crystal & space group & system & theory & remark & result \\
\hline
iridium monosilicide & Pnma & interstitial iron ($\mathrm{Fe_{i}}$) & r²SCAN & - & q$_{Bader}$(Fe) -0.20 e; local magnetic moment on Fe 1.79 Bohr magnetons; defect relaxation volume 12.2 Å3; shortest Fe-Si interatomic distance 2.19 Å; shortest Fe-Ir interatomic distance 2.50 Å \\
extra Fe atom in organosilicate glass (SiCOH) with CH$_2$ as a quarter of its bridges & - & q = +2, ensemble mean over amorphous models, lowest-energy site in each & r²SCAN & the glass is a bond-switching model & QTAIM charge of Fe 1.46 e; total spin moment M$_{tot}$ 4 Bohr magnetons \\